- Ge$_3$TeSe$_2$ (space group No. 36): r2SCAN + SOC valence spin splitting 7 meV, conduction spin splitting 0.00 meV